With PBE0-D3(BJ)//ωB97X-D3(BJ), we obtain for the gas-phase silylation Ir(acac)(cod) + Si2H6 → Ir(SiH3)(cod) + SiH3OC(CH3)(CHC(CH3)(O)) (acac: acetylacetonate, cod: 1,5-cyclooctadiene) (remark: not checked against measurements; a far lower saddle may exist) a ΔHTS (298 K, singlet, step 1 of 2, vs. separated reactants) of 41.8 kJ mol⁻¹. Calculations on the gas-phase ligand exchange Rh(hfac)(CO)2 + Al(CH3)3 → Rh(CH3)(CO)2 + Al(hfac)(CH3)2 (hfac: hexafluoroacetylacetonate) with r2SCAN-D4//ωB97X-D3(BJ) (remark: not checked against measurements; one step's saddle wasn't found in DFT) yield a ΔHTS (298 K, singlet, step 1 of 2, vs. separated reactants) of -19.1 kJ mol⁻¹. With PW6B95-D3(BJ)//ωB97X-D3(BJ), we obtain for the gas-phase insertion RhH(CO)4 + SiH2 → Rh(SiH3)(CO)4 (remark: the same calculation in ωB97M-V missed its lab check on activation energies; a lower saddle may exist) a ΔHTS (298 K, singlet, step 1 of 2, vs. separated reactants) of -49.7 kJ mol⁻¹. Calculations on the gas-phase ligand exchange Ir(acac)(CO)2 + AlH3 → IrH(CO)2 + AlH2(acac) (acac: acetylacetonate) with PBE0-D3(BJ)//ωB97X-D3(BJ) (remark: not checked against measurements; part of the path wasn't followed, so the barrier may be higher) yield a ΔHTS (298 K, singlet, step 1 of 2, vs. separated reactants) of -59.5 kJ mol⁻¹. Calculations on the gas-phase formation of TiHCl3 and BH2CH3 from Ti(CH3)Cl3 and BH3 via ligand exchange with CCSD(T)//ωB97X-D3(BJ) (remark: not checked against measurements; the saddle lies below the separated products; part of the path wasn't followed, so the barrier may be higher; its basis overbinds saddles with such heavy atoms, so the barrier is probably too low) yield an enthalpy of the singlet transition state relative to the separated reactants at 298 K of 6.2 kJ mol⁻¹. Calculations on the gas-phase oxygen transfer Ir(acac)(CO)2 + N2O → IrO(acac)(CO)2 + N2 (acac: acetylacetonate) with r2SCAN-D4//ωB97X-D3(BJ) (remark: the same calculation in ωB97M-V missed its lab check on activation energies) yield a ΔHTS (298 K, singlet, step 1 of 2, vs. separated reactants) of 157.1 kJ mol⁻¹. With PBE0-D3(BJ)//ωB97X-D3(BJ), we obtain for the gas-phase reaction Al(CH3)3 + Si(OH)3(Si(OH)3) → Al(Si(OH)3)(CH3)2 + Si(OH)3(CH3) (second reactant: a molecular model of an oxygen vacancy, which is an Si-Si bond; surface modeled: silica) (remark: not checked against measurements; another of the model's groups binds in the highest saddle, which may lie too low) a ΔHTS (298 K, singlet, step 1 of 2, vs. separated reactants) of 22.6 kJ mol⁻¹. With r2SCAN-D4//ωB97X-D3(BJ), we obtain for the gas-phase formation of TiClI3 and TiCl3I from TiI4 and TiCl4 via ligand exchange (remark: not checked against measurements) a ΔHTS (298 K, singlet, step 1 of 2, vs. separated reactants) of 23.6 kJ mol⁻¹.